Relaxed structures from a DFT study of interstitial H near the interface of Si2N2O on Si(001)

They can include metastable forms and reference structures, such as a clean host or a free molecule. Learned potentials proposed many of the starting structures, and made any amorphous part.

A periodic cell (H17N100O50Si322, charge +1), relaxed in HSE06:
489
Lattice="11.5491 11.5491 0 -11.5491 11.5491 0 -0.0578 0.2343 28.0609" pbc="T T T"
O -4.203 7.487 0.099
O 7.334 7.493 0.097
N -0.225 0.23 0.167
N -0.222 11.775 0.174
N -8.047 14.878 0.372
N 3.506 14.879 0.383
Si -2.046 3.909 0.725
Si -5.009 11.5 0.681
Si 6.54 11.495 0.67
Si -2.049 15.459 0.741
Si -5.662 7.637 0.866
Si 5.872 7.643 0.857
Si 1.363 7.77 0.902
Si -10.171 11.884 0.893
Si 1.381 11.879 0.901
Si -6.451 15.245 0.942
Si 5.105 15.245 0.946
Si 1.36 19.315 0.92
Si -1.074 7.807 1.011
Si -1.847 11.65 0.989
Si 9.702 11.651 0.982
Si -1.075 19.354 1.016
Si 2.078 4.021 1.145
Si 2.083 15.568 1.162
Si -9.656 9.81 2.045
Si 1.893 9.805 2.046
Si -1.926 5.866 2.092
Si -5.588 9.651 2.1
Si 5.957 9.652 2.097
Si -5.735 13.36 2.125
Si 5.814 13.354 2.121
Si -1.928 17.417 2.1
Si 5.579 5.719 2.188
Si 5.587 17.265 2.195
Si -2.019 2.061 2.255
Si -1.793 9.678 2.261
Si -2.02 13.608 2.263
Si -1.793 21.23 2.258
Si 1.672 2.084 2.414
Si 1.921 5.984 2.362
Si 1.673 13.629 2.423
Si 1.92 17.532 2.378
Si -7.652 9.759 3.38
Si 3.896 9.759 3.38
Si -3.906 5.813 3.454
Si -7.745 13.463 3.49
Si 3.807 13.46 3.492
Si -3.913 17.365 3.452
Si -0.073 5.775 3.6
Si -3.766 9.618 3.573
Si 7.782 9.618 3.569
Si 0.092 9.746 3.622
Si -3.922 13.539 3.602
Si 7.629 13.537 3.596
Si -0.075 17.323 3.609
Si 0.091 21.298 3.621
Si -0.188 2.04 3.746
Si 3.822 5.931 3.692
Si 3.827 17.48 3.697
Si -0.188 13.588 3.752
Si -3.878 3.936 4.9
Si 3.832 3.88 4.867
Si -3.868 7.704 4.916
Si -0.017 7.762 4.919
Si -7.684 7.9 4.918
Si 3.864 7.898 4.916
Si -7.722 11.592 4.89
Si -3.852 11.579 4.915
Si 3.827 11.591 4.891
Si 7.699 11.579 4.912
Si 3.834 15.428 4.869
Si -3.879 15.489 4.902
Si -3.869 19.254 4.914
Si -0.017 19.315 4.921
Si -0.036 0.075 5.016
Si -0.07 3.946 5.05
Si -0.037 11.621 5.019
Si -0.071 15.494 5.056
Si -5.808 15.484 6.249
Si 5.743 15.483 6.249
Si -2.006 3.934 6.336
Si 1.93 3.891 6.27
Si -1.947 7.747 6.298
Si -5.782 7.801 6.301
Si 1.922 7.782 6.272
Si 5.766 7.8 6.3
Si -9.624 11.617 6.298
Si -5.793 11.608 6.257
Si -1.971 11.592 6.337
Si 1.925 11.617 6.299
Si 5.758 11.607 6.256
Si 9.578 11.593 6.335
Si 1.931 15.441 6.273
Si -2.007 15.484 6.338
Si -1.947 19.298 6.297
Si 1.923 19.333 6.274
Si 1.938 5.822 7.61
Si 5.735 5.838 7.636
Si -5.789 13.556 7.609
Si 5.761 13.555 7.608
Si 1.939 17.373 7.612
Si 5.733 17.387 7.635
Si -1.965 5.837 7.689
Si -5.788 9.721 7.665
Si -1.974 9.672 7.685
Si 1.897 9.694 7.656
Si 5.762 9.72 7.663
Si 9.577 9.674 7.685
Si -9.626 13.543 7.652
Si -1.969 13.542 7.666
Si 1.923 13.543 7.652
Si 9.582 13.542 7.665
Si -1.962 17.388 7.688
Si 1.897 21.245 7.657
Si -0.019 1.996 8.994
Si -3.902 5.828 9.024
Si 0.008 5.793 8.977
Si 3.822 5.812 9.01
Si -7.721 9.712 9.019
Si -0.021 9.685 9.018
Si 3.829 9.71 9.016
Si -0.019 13.546 8.993
Si -7.702 13.568 8.992
Si -3.892 13.551 9.012
Si 3.848 13.569 8.991
Si 7.657 13.551 9.01
Si 0.01 17.346 8.98
Si -3.898 17.376 9.023
Si 3.823 17.365 9.012
Si -0.021 21.236 9.02
Si -3.893 9.716 9.054
Si 7.658 9.716 9.052
Si 0.002 7.714 10.315
Si 3.826 7.749 10.325
Si 0.006 19.267 10.32
Si 3.825 19.301 10.331
Si -0.017 0.089 10.362
Si -0.006 3.893 10.395
Si -3.909 7.758 10.355
Si 7.65 7.757 10.352
Si -0.02 11.638 10.358
Si -7.712 11.671 10.364
Si -3.89 11.663 10.406
Si 3.838 11.67 10.36
Si 7.662 11.663 10.404
Si -7.732 15.449 10.414
Si -3.887 15.446 10.411
Si -0.007 15.444 10.395
Si 3.816 15.45 10.413
Si 7.66 15.445 10.41
Si -1.938 7.716 11.627
Si -1.933 19.271 11.634
Si -5.83 7.723 11.708
Si 1.916 7.746 11.682
Si 5.725 7.713 11.694
Si -1.935 11.649 11.722
Si 9.615 11.649 11.724
Si -9.636 11.707 11.719
Si 1.912 11.706 11.712
Si 1.918 19.304 11.691
Si -1.939 3.884 11.758
Si 1.894 3.89 11.81
Si -5.822 11.672 11.771
Si 5.728 11.671 11.765
Si -5.815 15.424 11.786
Si -1.936 15.437 11.76
Si 1.894 15.445 11.808
Si 5.732 15.427 11.787
Si -1.932 9.643 12.933
Si 1.902 9.731 12.934
Si -1.918 21.198 12.944
Si -9.641 9.737 12.95
Si -5.854 9.673 12.988
Si 5.713 9.663 12.967
Si -1.978 5.849 13.052
Si 1.921 5.863 13.108
Si -5.801 17.358 13.107
Si -1.972 17.403 13.056
Si 1.919 17.416 13.111
Si 5.744 17.361 13.111
Si -1.893 1.974 13.175
Si -1.895 13.524 13.174
Si 1.886 13.538 13.249
Si 5.726 13.553 13.247
Si -9.66 13.537 13.258
Si -5.829 13.554 13.251
Si -3.88 9.54 14.203
Si 7.674 9.536 14.201
Si -7.776 9.692 14.338
Si 3.782 9.653 14.297
Si -0.005 9.802 14.256
Si 0.005 21.371 14.276
Si -0.058 5.976 14.378
Si -0.054 17.538 14.388
Si -3.876 5.773 14.461
Si 3.852 5.785 14.499
Si -3.817 13.486 14.523
Si 7.732 13.483 14.524
Si -3.873 17.322 14.46
Si 3.847 17.349 14.504
Si -0.032 2.031 14.685
Si -7.759 13.524 14.702
Si 3.786 13.529 14.69
Si -0.029 13.585 14.682
Si -3.891 11.365 15.591
Si 7.664 11.36 15.59
Si -3.951 7.746 15.724
Si 3.783 7.785 15.712
Si -0.031 7.98 15.653
Si -3.941 19.293 15.725
Si 3.776 19.35 15.722
Si -0.017 19.545 15.666
Si 0.001 4.18 15.844
Si 3.835 11.4 15.847
Si -3.735 3.887 15.895
Si -7.751 11.433 15.91
Si -0.134 11.472 15.911
Si -3.736 15.438 15.894
Si -0.002 15.736 15.851
Si -0.103 23.037 15.94
Si 3.809 3.99 16.078
Si 3.809 15.548 16.082
Si -1.999 8.217 16.904
Si -5.703 10.683 16.896
Si 5.858 10.669 16.899
Si -1.989 19.771 16.907
Si 1.847 7.823 17.058
Si -5.894 8.171 17.055
Si 5.661 8.16 17.052
Si 1.84 10.976 17.12
Si 1.854 19.42 17.085
Si -2.192 11.111 17.169
Si 9.375 11.118 17.161
Si -5.652 15.21 17.225
Si 5.898 15.212 17.229
Si -1.82 4.42 17.305
Si 1.801 4.624 17.319
Si -9.716 11.103 17.265
Si -1.824 15.975 17.312
Si 1.797 16.209 17.319
H 2.623 12.936 17.77
N 1.688 6.289 18.023
N 1.897 9.421 17.959
N -2.452 9.583 18.044
N 9.109 9.59 18.044
O -2.238 12.538 18.019
O 9.293 12.549 18.004
N 1.69 17.853 18.034
N 1.909 20.993 17.986
H -1.497 3.353 18.273
N -5.455 13.736 18.259
N 6.079 13.732 18.267
H -1.497 14.903 18.275
O -6.22 7.251 18.42
O 5.329 7.252 18.417
N 2.123 12.311 18.416
O 1.496 3.492 18.485
Si -1.782 6.579 18.454
O 1.5 15.055 18.496
Si -1.775 18.136 18.461
N -9.606 12.205 18.613
N -5.239 16.232 18.621
N 6.302 16.228 18.629
Si -5.386 12.04 18.727
Si 6.183 12.036 18.728
N -3.285 7.153 19.091
N -3.281 18.71 19.09
Si 1.735 2.204 19.427
Si 5.508 5.97 19.418
Si 5.514 17.526 19.425
Si -3.252 8.848 19.472
Si 8.318 8.853 19.473
Si -2.691 13.007 19.492
Si 8.865 13.007 19.486
Si 1.726 13.868 19.541
Si -4.904 14.804 19.502
Si 6.648 14.801 19.506
N -0.527 7.032 19.635
N -6.682 11.215 19.607
N 4.886 11.215 19.629
N -0.525 18.591 19.645
Si 1.119 6.55 19.675
Si 1.636 9.447 19.659
Si -8.225 11.891 19.716
Si 3.381 11.918 19.733
Si 1.118 18.109 19.687
Si 1.667 21.001 19.691
H -3.63 6.677 19.918
O -4.731 9.392 19.927
O 6.834 9.397 19.924
N -4.043 12.028 19.877
N 7.512 12.029 19.879
H -3.637 18.233 19.912
N 4.115 5.132 19.995
O 0.063 9.634 20.001
N -8.173 13.599 19.971
N 3.37 13.625 19.988
N -3.302 14.564 19.967
N 8.25 14.562 19.962
N 4.12 16.685 20.014
O 0.093 21.196 20.043
N 2.116 7.925 20.323
N 2.115 19.453 20.344
O -1.406 12.741 20.448
O 10.136 12.724 20.444
N 2.411 10.735 20.52
N -9.012 10.621 20.613
Si -0.714 8.385 20.71
Si -7.426 14.962 20.663
Si 4.141 14.992 20.693
Si -0.695 19.945 20.726
N 1.353 5.32 20.784
O -5.278 6.478 20.831
Si -6.029 10.017 20.754
Si 5.556 10.012 20.772
O -5.835 14.666 20.839
O 5.72 14.66 20.848
N 1.345 16.861 20.79
O -5.283 18.029 20.824
N 0.815 2.497 20.939
N -2.324 8.793 20.936
N -2.311 20.346 20.939
N 0.798 14.062 20.991
Si 3.009 5.475 21.241
Si 3.002 17.041 21.248
N -6.815 8.596 21.438
N 4.736 8.605 21.43
Si -0.695 2.072 21.593
Si -4.051 11.887 21.593
Si 7.514 11.893 21.597
Si -0.73 13.632 21.626
Si -3.106 3.264 21.678
Si -3.129 14.816 21.682
O -1.498 3.498 21.779
Si 1.349 3.905 21.792
Si 3.085 8.137 21.791
O -1.519 15.06 21.798
Si 1.343 15.485 21.841
Si 3.083 19.69 21.812
N 3.066 3.885 21.877
N 3.059 15.444 21.89
N -5.517 11.141 21.994
N 6.049 11.146 22.002
H -3.849 4.437 22.115
Si -5.638 7.454 22.111
Si 5.911 7.45 22.105
H -3.877 15.985 22.122
O -0.036 8.184 22.172
Si 2.393 10.82 22.225
O -0.033 19.72 22.194
Si -9.123 10.782 22.288
N -2.83 10.983 22.341
N 8.73 10.983 22.34
N 3.072 6.597 22.506
Si -2.863 9.298 22.48
Si 8.693 9.299 22.48
N -3.504 13.319 22.486
N 8.051 13.323 22.488
N 3.065 18.142 22.522
O 3.623 11.757 22.59
N -4.377 8.479 22.744
N 7.168 8.487 22.73
O -7.93 11.726 22.732
O -10.464 11.442 22.84
O 1.076 11.473 22.831
N 2.572 9.299 22.926
N -8.965 9.261 22.993
N -0.79 1.428 23.214
Si -6.412 11.878 23.229
Si 5.113 11.896 23.198
N -0.805 12.984 23.235
N 0.808 4.272 23.436
Si -2.417 12.267 23.419
Si 9.148 12.271 23.412
N -6.381 13.589 23.391
N 5.15 13.604 23.383
H -5.504 14.088 23.43
H 6.037 14.086 23.44
N -6.166 6.393 23.472
N 5.386 6.393 23.466
N 0.798 15.822 23.466
H -4.758 8.816 23.628
H 6.781 8.833 23.608
Si -0.456 8.073 23.736
Si -0.457 19.62 23.756
Si 0.818 1.097 23.893
O -3.605 6.049 23.871
N -1.023 6.502 23.949
N -1.812 9.134 23.909
Si 0.811 12.656 23.908
O -3.604 17.608 23.87
N -1.816 20.679 23.914
Si 3.778 5.981 23.99
N -9.351 13.691 23.962
N 2.195 13.697 23.975
Si 3.777 17.539 24.002
N -1.025 18.05 23.972
Si -7.679 14.162 24.306
Si 3.867 14.175 24.321
N 3.496 4.325 24.438
Si -0.232 5.106 24.428
N 3.487 15.882 24.454
Si -0.24 16.658 24.457
Si -5.022 5.976 24.623
Si 2.188 9.367 24.599
Si -5.022 17.531 24.622
Si 2.182 20.905 24.649
Si 1.891 3.695 24.676
Si 1.887 15.251 24.708
Si -2.344 5.941 24.833
N 0.891 8.213 24.809
N -6.14 11.365 24.826
N 5.342 11.377 24.798
Si -2.353 17.491 24.844
H -9.805 10.688 24.942
H 1.765 10.701 24.907
N -3.026 11.575 24.913
N 8.519 11.576 24.904
N 0.874 19.757 24.851
N -1.672 4.358 25.025
N -1.679 15.908 25.044
H -6.35 10.427 25.136
H 5.154 10.432 25.104
Si -2.34 10.042 25.28
Si 9.207 10.045 25.279
O -4.994 16.043 25.26
O 6.542 16.033 25.254
N 3.209 6.797 25.402
N 3.207 18.356 25.412
O -10.984 12.271 25.451
O 0.567 12.261 25.46
O -8.113 9.313 25.749
O 3.448 9.302 25.691
O -5.111 7.131 25.77
O 6.43 7.143 25.763
N 0.684 5.534 25.868
Si 1.515 6.992 25.862
N 0.697 17.066 25.884
Si 1.514 18.534 25.884
N -7.423 13.635 25.973
N 4.127 13.644 25.983
O -3.459 9.193 26.107
O 8.087 9.199 26.11
Si -6.129 12.538 26.075
Si 5.411 12.534 26.065
N -4.682 13.514 26.146
N 6.861 13.507 26.136
O -2.642 6.685 26.245
N 1.638 3.25 26.339
O -1.134 10.495 26.28
N -1.754 13.291 26.333
N 9.793 13.292 26.321
O -2.656 18.234 26.255
O -1.135 22.049 26.275
Si -3.291 12.537 26.381
Si 8.257 12.536 26.372
N 1.634 14.785 26.362
Si -1.785 3.437 26.452
Si 10.976 12.033 26.543
Si -1.787 14.984 26.47
Si -3.849 7.713 26.606
Si 3.541 7.967 26.634
Si -0.574 12.028 26.552
Si -4.668 15.177 26.619
Si 6.878 15.171 26.612
Si -3.858 19.27 26.606
Si 3.54 19.511 26.661
Si -8.609 13.988 27.152
Si 2.945 13.984 27.169
Si 0.801 4.425 27.259
Si 0.801 15.965 27.283
N -3.174 3.877 27.373
N 1.979 7.697 27.375
O 5.457 11.661 27.447
N -3.175 15.427 27.39
N 1.982 19.223 27.401
O -6.098 11.68 27.467
O -5.76 15.772 27.607
O 5.794 15.765 27.609
N -0.758 3.99 27.697
O -6.843 8.03 27.738
O 4.698 8.049 27.722
H -1.542 8.175 27.662
N -0.76 15.536 27.714
H -1.537 19.718 27.664
O -9.149 12.57 27.792
O 2.411 12.562 27.804
N -3.408 11.846 28.013
N 8.141 11.847 28.006

A periodic cell (H17N100O50Si322, net moment 1 μB), relaxed in HSE06:
489
Lattice="11.5491 11.5491 0 -11.5491 11.5491 0 -0.0578 0.2343 28.0609" pbc="T T T"
O -4.204 7.493 0.099
O 7.34 7.477 0.098
N -0.223 0.226 0.173
N -0.221 11.776 0.166
N -8.044 14.87 0.374
N 3.505 14.871 0.372
Si -2.045 3.909 0.731
Si -5.005 11.496 0.675
Si 6.54 11.496 0.677
Si -2.044 15.458 0.728
Si -5.665 7.631 0.863
Si 5.879 7.629 0.861
Si 1.361 7.759 0.91
Si -10.169 11.877 0.896
Si 1.381 11.877 0.892
Si -6.448 15.238 0.942
Si 5.099 15.239 0.943
Si 1.36 19.307 0.914
Si -1.074 7.801 1.013
Si -1.845 11.648 0.979
Si 9.702 11.649 0.986
Si -1.074 19.35 1.015
Si 2.081 4.014 1.146
Si 2.08 15.564 1.144
Si -9.654 9.801 2.042
Si 1.894 9.801 2.039
Si -1.927 5.863 2.095
Si -5.59 9.647 2.094
Si 5.959 9.645 2.094
Si -5.732 13.353 2.123
Si 5.815 13.353 2.124
Si -1.925 17.41 2.095
Si 5.584 5.708 2.191
Si 5.585 17.258 2.192
Si -2.018 2.058 2.257
Si -1.792 9.677 2.255
Si -2.017 13.606 2.253
Si -1.792 21.225 2.258
Si 1.675 2.079 2.416
Si 1.921 5.974 2.368
Si 1.675 13.627 2.413
Si 1.923 17.522 2.369
Si -7.651 9.755 3.377
Si 3.897 9.753 3.375
Si -3.908 17.356 3.45
Si -3.909 5.806 3.451
Si -7.742 13.457 3.489
Si 3.806 13.457 3.489
Si -0.073 5.767 3.601
Si -3.766 9.613 3.567
Si 7.783 9.612 3.567
Si 0.092 9.741 3.616
Si -3.918 13.534 3.596
Si 7.63 13.534 3.597
Si -0.071 17.314 3.601
Si 0.093 21.291 3.618
Si -0.185 2.035 3.746
Si 3.825 5.923 3.692
Si -0.185 13.583 3.744
Si 3.826 17.475 3.694
Si -3.877 3.932 4.901
Si -3.872 7.697 4.907
Si -0.017 7.757 4.913
Si -7.684 7.894 4.915
Si 3.865 7.891 4.912
Si -7.721 11.587 4.888
Si -3.851 11.574 4.909
Si 3.828 11.585 4.886
Si 7.7 11.573 4.909
Si -7.715 15.422 4.868
Si 3.834 15.424 4.867
Si -3.877 15.481 4.9
Si -3.866 19.246 4.91
Si -0.012 19.304 4.912
Si -0.034 0.069 5.014
Si -0.036 11.616 5.012
Si -0.069 3.94 5.051
Si -0.069 15.487 5.05
Si -5.805 15.477 6.248
Si 5.743 15.479 6.248
Si -2.005 3.928 6.335
Si 1.931 3.885 6.27
Si -1.951 7.736 6.286
Si -5.782 7.797 6.298
Si 1.922 7.774 6.265
Si 5.768 7.79 6.293
Si -9.623 11.612 6.297
Si -5.791 11.603 6.255
Si -1.971 11.585 6.33
Si 1.925 11.61 6.293
Si 5.758 11.6 6.251
Si 9.58 11.586 6.33
Si 1.931 15.435 6.27
Si -2.005 15.477 6.335
Si -1.94 19.285 6.286
Si 1.924 19.328 6.27
Si 1.939 5.817 7.609
Si 5.737 5.832 7.634
Si 1.895 9.684 7.646
Si 1.922 13.535 7.647
Si 5.762 13.549 7.603
Si -5.787 13.55 7.609
Si 1.939 17.368 7.609
Si 5.735 17.384 7.634
Si -1.964 5.832 7.685
Si -5.788 9.717 7.663
Si -1.983 9.659 7.668
Si 5.765 9.71 7.654
Si -9.625 13.537 7.652
Si -1.969 13.535 7.66
Si 9.583 13.536 7.661
Si -1.959 17.38 7.685
Si -1.962 21.208 7.668
Si 1.899 21.239 7.655
Si -0.019 1.99 8.992
Si -3.9 5.827 9.023
Si 0.008 5.786 8.975
Si 3.824 5.806 9.009
Si -7.72 9.708 9.018
Si -0.033 9.663 8.994
Si 3.829 9.696 9.004
Si 7.671 9.693 9.029
Si -3.89 13.545 9.011
Si -0.021 13.537 8.987
Si 7.659 13.545 9.005
Si -7.7 13.563 8.992
Si 3.849 13.56 8.984
Si 0.012 17.339 8.978
Si -3.895 17.369 9.021
Si 3.823 17.361 9.009
Si -0.019 21.23 9.016
Si -3.891 9.713 9.051
Si 0.001 7.706 10.311
Si 3.827 7.743 10.326
Si -0.041 11.609 10.324
Si 3.837 11.654 10.343
Si 0.007 19.263 10.317
Si 3.825 19.297 10.33
Si -0.007 3.888 10.394
Si -3.905 7.758 10.355
Si -11.566 11.634 10.359
Si 7.682 11.636 10.368
Si -7.711 11.668 10.365
Si -3.889 11.659 10.407
Si -7.731 15.444 10.414
Si -3.882 15.441 10.41
Si -0.003 15.435 10.391
Si 3.817 15.443 10.404
Si 7.662 15.443 10.406
Si -3.896 19.298 10.351
Si -1.935 7.721 11.63
Si -1.93 19.267 11.634
Si -5.829 7.722 11.704
Si 1.914 7.738 11.681
Si 5.727 7.706 11.696
Si -1.933 11.647 11.722
Si 5.754 11.626 11.714
Si 9.613 11.646 11.719
Si -9.637 11.705 11.716
Si 1.886 11.662 11.66
Si 1.917 19.3 11.69
Si -1.939 3.886 11.759
Si 1.894 3.886 11.81
Si -5.821 11.669 11.771
Si -5.811 15.42 11.786
Si -1.931 15.435 11.761
Si 1.899 15.429 11.803
Si 5.731 15.422 11.778
Si -1.923 9.648 12.942
Si 1.9 9.718 12.935
Si -1.922 21.198 12.941
Si -9.644 9.738 12.95
Si -5.858 9.672 12.99
Si 5.705 9.652 12.975
Si -1.973 5.854 13.054
Si 1.922 5.857 13.11
Si -5.798 17.352 13.109
Si -1.966 17.401 13.06
Si 1.918 17.407 13.106
Si 5.749 17.36 13.107
Si -1.894 1.975 13.173
Si -1.881 13.526 13.178
Si 1.85 13.476 13.177
Si 5.773 13.497 13.165
Si -9.658 13.535 13.259
Si -5.825 13.553 13.252
Si -3.881 9.541 14.2
Si 7.673 9.531 14.201
Si 3.772 9.617 14.311
Si -7.782 9.725 14.341
Si 0.002 9.82 14.271
Si -0.001 21.38 14.273
Si -0.054 5.988 14.384
Si 3.808 13.205 14.447
Si -0.049 17.54 14.394
Si -3.874 5.781 14.459
Si 3.854 5.773 14.502
Si -3.81 13.487 14.522
Si 7.73 13.475 14.521
Si -3.868 17.32 14.462
Si 3.851 17.422 14.49
Si -0.033 2.037 14.684
Si -7.757 13.532 14.705
Si -0.013 13.586 14.69
H 3.686 14.46 15.443
Si -3.888 11.366 15.588
Si 7.663 11.357 15.589
Si -3.952 7.752 15.727
Si 3.779 7.762 15.719
Si -0.022 7.996 15.663
Si -3.942 19.29 15.731
Si 3.763 19.393 15.726
Si -0.023 19.558 15.663
Si -0.001 4.188 15.845
Si -3.746 3.892 15.885
Si 3.799 11.331 15.885
Si -7.749 11.453 15.914
Si -0.107 11.489 15.934
Si -3.724 15.439 15.899
Si 0.042 15.746 15.862
Si -0.108 23.045 15.94
Si 3.808 3.99 16.081
Si 3.883 15.996 16.339
Si -1.996 8.229 16.904
Si -5.7 10.688 16.895
Si 5.855 10.678 16.897
Si -1.992 19.775 16.914
Si 1.852 7.86 17.08
Si -5.897 8.173 17.058
Si 5.657 8.165 17.053
Si 1.834 19.448 17.099
Si -2.181 11.123 17.159
Si 9.37 11.121 17.164
Si -5.649 15.214 17.225
Si -1.829 4.43 17.299
Si 1.798 4.64 17.323
Si -9.719 11.119 17.265
Si 1.827 11.099 17.255
Si 5.921 15.273 17.272
Si -1.801 15.981 17.31
Si 1.801 16.278 17.384
N 1.684 6.3 18.025
N 1.906 9.442 17.979
N -2.446 9.596 18.042
N 9.099 9.595 18.046
O 9.291 12.548 18.013
O -2.259 12.553 18.002
N 1.897 21.018 17.995
N 1.625 17.919 18.064
H -1.516 3.359 18.265
N -5.461 13.742 18.259
N 6.086 13.767 18.276
H -1.488 14.911 18.278
O -6.208 7.266 18.431
O 5.324 7.254 18.419
O 1.491 3.502 18.485
Si -1.782 6.592 18.456
O 1.525 15.077 18.492
Si -1.778 18.145 18.477
N -9.61 12.216 18.612
N 1.953 12.22 18.59
N -5.245 16.236 18.622
Si -5.391 12.046 18.725
Si 6.155 12.061 18.726
N 6.368 16.256 18.673
N -3.284 7.169 19.088
N -3.293 18.719 19.088
Si 1.733 2.213 19.425
Si 5.501 5.973 19.419
Si 1.743 13.771 19.415
Si 5.522 17.535 19.435
Si -3.244 8.862 19.473
Si 8.296 8.863 19.474
Si -2.697 13.01 19.482
Si 8.857 12.999 19.496
Si -4.907 14.808 19.504
Si 6.66 14.811 19.534
N -0.529 7.042 19.638
N -6.689 11.22 19.605
N 4.86 11.221 19.597
Si 1.115 6.552 19.679
Si 1.661 9.45 19.683
Si -8.229 11.9 19.717
Si 3.319 11.897 19.707
Si 1.092 18.141 19.719
N -0.555 18.604 19.685
Si 1.65 21.024 19.7
H -3.636 6.69 19.91
O -4.726 9.403 19.932
O 6.812 9.398 19.923
N -4.05 12.034 19.873
N 7.494 12.033 19.879
H -3.652 18.241 19.908
N 4.108 5.133 19.996
O 0.086 9.648 20.032
N -8.174 13.608 19.968
N 3.378 13.603 19.971
N -3.304 14.568 19.959
N 8.26 14.555 19.98
N 4.125 16.686 19.998
O 0.072 21.218 20.041
N 2.109 7.905 20.335
O -1.422 12.726 20.439
N 2.096 19.483 20.361
O 10.129 12.709 20.455
N -9.024 10.641 20.62
N 2.526 10.629 20.602
Si -0.701 8.396 20.717
Si 5.514 10.023 20.747
Si -7.428 14.969 20.663
Si 4.126 14.966 20.665
Si -0.718 19.973 20.735
N 1.343 5.311 20.783
O -5.277 6.493 20.843
O 6.261 6.479 20.826
Si -6.029 10.025 20.752
O -5.838 14.671 20.842
N 1.347 16.876 20.787
N 0.811 2.49 20.94
N -2.316 8.8 20.937
N 0.811 14.051 20.927
O 5.715 14.668 20.861
N -2.335 20.364 20.943
Si 2.999 5.476 21.241
Si 3.007 17.031 21.236
N -6.818 8.607 21.439
N 4.727 8.6 21.431
Si -0.697 2.061 21.597
Si -4.051 11.895 21.589
Si 7.491 11.894 21.597
Si -0.699 13.624 21.583
Si -3.101 3.261 21.69
Si -3.111 14.816 21.672
O -1.492 3.489 21.794
Si 1.344 3.901 21.791
Si 3.078 8.134 21.801
O -1.502 15.049 21.776
Si 1.344 15.459 21.786
Si 3.081 19.695 21.813
N 3.061 3.884 21.879
N 3.06 15.438 21.872
N 6.022 11.146 21.989
N -5.519 11.151 21.991
H -3.84 4.439 22.126
Si -5.642 7.466 22.116
Si 5.901 7.455 22.103
H -3.851 15.988 22.116
O -0.036 8.174 22.184
O -0.044 19.762 22.2
Si -9.122 10.786 22.295
Si 2.42 10.779 22.278
N -2.834 10.986 22.337
N 8.702 10.984 22.352
N 3.067 6.587 22.51
Si -2.861 9.302 22.477
Si 8.671 9.302 22.488
N -3.503 13.325 22.482
N 8.042 13.322 22.496
N 3.073 18.14 22.509
N -4.379 8.489 22.747
N 7.159 8.479 22.745
O -7.931 11.731 22.742
O 3.611 11.72 22.736
O 1.08 11.441 22.835
O -10.465 11.437 22.853
N -8.959 9.264 23
N 2.578 9.256 22.98
N -0.796 1.419 23.219
Si -6.41 11.882 23.229
Si 5.13 11.877 23.227
N -0.793 12.979 23.204
N 0.802 4.263 23.438
Si -2.405 12.274 23.402
Si 9.137 12.27 23.416
N -6.381 13.592 23.397
N 5.163 13.586 23.394
H -5.508 14.097 23.419
H 6.038 14.088 23.408
N 0.801 15.815 23.434
N -6.166 6.402 23.477
N 5.381 6.393 23.468
H -4.76 8.838 23.625
H 6.774 8.811 23.628
Si -0.459 8.07 23.745
Si -0.465 19.63 23.758
Si 0.813 1.094 23.899
O -3.605 6.058 23.875
N -1.813 9.134 23.909
Si 0.814 12.646 23.885
O -3.605 17.605 23.869
N -1.832 20.679 23.923
Si 3.775 5.979 23.989
N -1.025 6.498 23.956
N -9.356 13.689 23.968
N 2.195 13.691 23.961
Si 3.775 17.533 23.99
N -1.023 18.053 23.954
Si -7.684 14.162 24.307
Si 3.866 14.164 24.305
N 3.49 4.324 24.445
Si -0.238 5.098 24.426
N 3.491 15.875 24.441
Si -0.237 16.652 24.424
Si -5.023 5.985 24.626
Si 2.18 9.352 24.638
Si -5.023 17.531 24.619
Si 1.885 3.695 24.683
Si 1.886 15.245 24.676
Si 2.182 20.907 24.653
Si -2.347 5.942 24.838
N 0.872 8.207 24.842
N -6.135 11.363 24.824
N 5.407 11.363 24.823
Si -2.346 17.493 24.833
H 1.748 10.685 24.934
N -3.017 11.582 24.903
N 8.524 11.581 24.916
N 0.867 19.765 24.852
N -1.678 4.356 25.03
H -9.797 10.691 24.953
N -1.677 15.909 25.027
H -6.352 10.427 25.135
H 5.198 10.425 25.136
Si -2.337 10.047 25.275
Si 9.201 10.047 25.288
O -5.001 16.043 25.259
O 6.547 16.044 25.261
N 3.204 6.798 25.402
O 0.561 12.268 25.444
N 3.201 18.352 25.402
O -10.987 12.269 25.458
O 3.435 9.305 25.74
O -5.112 7.141 25.773
O 6.435 7.141 25.764
O -8.113 9.308 25.756
N 0.69 5.513 25.864
Si 1.51 6.979 25.869
N 0.689 17.066 25.863
Si 1.508 18.531 25.872
N -7.424 13.631 25.974
N 4.125 13.633 25.971
O -3.455 9.2 26.109
O 8.083 9.202 26.125
Si -6.127 12.537 26.071
Si 5.421 12.537 26.07
N -4.681 13.514 26.145
N 6.866 13.516 26.149
O -2.645 18.239 26.245
N 1.637 3.237 26.346
O -2.643 6.688 26.251
O -1.133 10.498 26.278
N -1.753 13.295 26.33
N 9.794 13.294 26.337
N 1.638 14.788 26.341
O -1.139 22.047 26.285
Si -3.288 12.538 26.371
Si 8.258 12.54 26.38
Si -1.786 3.439 26.459
Si -0.571 12.032 26.54
Si 10.974 12.031 26.549
Si -1.785 14.989 26.455
Si -3.847 7.721 26.606
Si 3.537 7.952 26.649
Si -4.667 15.177 26.614
Si 6.88 15.179 26.616
Si -3.853 19.266 26.606
Si 3.537 19.498 26.656
Si -8.607 13.979 27.154
Si 2.942 13.981 27.151
Si 0.803 4.415 27.262
Si 0.803 15.966 27.259
N -3.173 3.884 27.381
N 1.978 7.665 27.39
N -3.171 15.433 27.378
N 1.978 19.211 27.395
O -6.097 11.678 27.464
O 5.451 11.678 27.463
O -5.755 15.767 27.609
O 5.794 15.771 27.611
N -0.757 3.992 27.704
O -6.85 8.013 27.74
O 4.698 8.021 27.734
H -1.537 8.167 27.662
N -0.756 15.54 27.701
H -1.537 19.715 27.664
O -9.144 12.561 27.797
O 2.404 12.562 27.792
N -3.406 11.844 28.005
N 8.14 11.846 28.013
